formula	system	theory	remark	transition-state energy (relative to the separated reactants) [eV]	activation barrier (from the adsorbed state) [eV]	reaction energy (from the separated reactants to the adsorbed products) [eV]	reaction energy (from the separated reactants to the separated products) [eV]
amorphous SiO2 film surface with an areal OH density of 4.1/nm²	reaction O-[C3H9Si]* + MoCl5 → O-MoCl4* + [C3H9Si]Cl at a full inhibitor layer of (dimethylamino)trimethylsilane (bound by SiMe3(NMe2) + H* → SiC3H9* + C2H7N; 2.8 per nm²), 1.45 nm² surface unit cell	r2SCAN+rVV10	not checked against measurements; one patch of a glass that a learned potential made; the slab has a lower form	1.11	1.67	-0.17	0.11